{"formula": "hexagonal As1 Rh1 Sr1", "sg": "P6_3/mmc", "case": "neutral arsenic self-interstitial (As(i)), 24-atom cell", "xc": "DFT (r2SCAN)", "largest shift of a host atom [Å]": 0.983}
{"formula": "cubic Cu6 Mg1 O8", "sg": "Fm-3m", "case": "neutral oxygen self-interstitial (O(i)), 30-atom cell", "xc": "DFT (r2SCAN)", "largest shift of a host atom [Å]": 0.211}
{"formula": "tetragonal Ge6 Ir4 Y1", "sg": "I-42m", "case": "neutral yttrium self-interstitial (Y(i)), 33-atom cell", "xc": "DFT (r2SCAN)", "largest shift of a host atom [Å]": 0.505}
{"formula": "K2CdSnS4", "sg": "C2", "case": "neutral K interstitial, 32-atom cell", "xc": "hybrid DFT (HSE06)", "largest shift of a host atom [Å]": 0.903}
{"formula": "tetragonal Ba1 Cu1 Pd1 Sb2", "sg": "P4/nmm", "case": "neutral interstitial carbon (C(i)), 30-atom cell", "xc": "DFT (r2SCAN)", "largest shift of a host atom [Å]": 0.284}
{"formula": "hexagonal Cl2 H1 La1", "sg": "P6_3/mmc", "case": "neutral interstitial lithium (Li(i)), 32-atom cell", "xc": "r²SCAN+D3(BJ)", "largest shift of a host atom [Å]": 0.267}
{"formula": "tetragonal As1 Bi1 Cd2 Cs2", "sg": "P4mm", "case": "neutral cesium self-interstitial (Cs(i)), 24-atom cell", "xc": "DFT (r2SCAN)", "largest shift of a host atom [Å]": 0.613}
{"formula": "trigonal lutetium oxysulfide", "sg": "P-3m1", "case": "neutral oxygen self-interstitial (O(i)), 30-atom cell", "xc": "hybrid DFT (HSE06)", "largest shift of a host atom [Å]": 0.580}